First-principles data

Formula & System & Theory & Remark & Saturated surface coverage, with filling stopped when sites run out or the energy gain per further molecule is more than 0.6 eV below that of the first [molecules per nm²] \\
\hline
a-SiO2 (4.1 OH/nm²) & inhibitor layer of FC6H4NH2 (bound by FC6H4NH2 + OH* → C6H5NF* + H2O), surface cell area 1.45 nm² & optB88-vdW//r²SCAN+rVV10 & r2SCAN+rVV10 missed its lab check on layers' densities and losses; one patch of a glass that a learned potential made; the full layer is unfavourable at 200 °C and 100 Pa; the slab has a lower form; this layer may not form & 3.4 \\